DFT results

Tl₂PbBr₂I₂ (space group No. 12) was studied in DFT-PBEsol (remark: doubtful), where its mh* (harmonic average over directions) equals 0.634 m0.
NaCP (space group No. 9) was studied in DFT-r2SCAN, where its calculated density equals 1.604 g/cm^3, its average distance from each atom to its closest neighbor equals 1.905 Å, its a-axis length equals 7.479 Å, its unit-cell edge length b equals 4.199 Å, its c equals 8.823 Å and its interaxial angle β in the conventional cell equals 99.59 deg.
Within DFT-HSE06, ε-TaN (space group No. 189) (under 4 GPa pressure) (remark: without LO-TO splitting) is found to have an ω_max(Γ) of 728 cm-1.
Pt₈NiPd (space group No. 83) was studied in HSEsol (remark: doubtful), where its V/N equals 14.6 Å^3/atom.
Within AK13, CsKSb2STe2Se (space group P1) is found to have an average high-frequency dielectric constant of 4.722 and a zero-frequency electronic refractive index (directional average) of 2.173.
Hf₂TiN₃ (space group No. 139) was studied in vdW-DF-cx, where its V/N equals 11.0 Å^3/atom.
Within DFT-HSE06, CdZnTe2 (space group Cm) is found to have a formation energy of -0.60 eV atom⁻¹.
AlB3N4 (space group P-43m) (at 8 GPa) was studied in DFT-r2SCAN, where its lowest zone-center optical phonon frequency (negative if imaginary) equals 475.5 cm-1, its mean κ_lat (T = 300 K) equals 167.3 W/m-K and its mean κ_lat of the monoisotopic crystal at T = 300 K equals 177.8 W/m-K.